La7Ac (space group Fm-3m, no. 225)
functional: DFT (r2SCAN)
ΔE_mix vs. Fm-3m Ac and Fm-3m La: 4.591 meV atom⁻¹
Voigt-Reuss-Hill Poisson ratio ν_VRH: 0.284
polycrystalline longitudinal elastic wave velocity vl: 2.421 km s⁻¹
transverse wave speed cT in a polycrystalline solid: 1.330 km s⁻¹
θD from elastic constants: 131.5 K